r2SCAN+D4 run on CuSbCl2I2 (P3m1) finished: average DOS within approximately ±0.2 eV of the Fermi level = 0.644 states/eV per atom